{"formula": "CsCP", "sg": "R3m", "xc": "DFT (LDA)", "calculated band-gap energy [eV]": 2.61}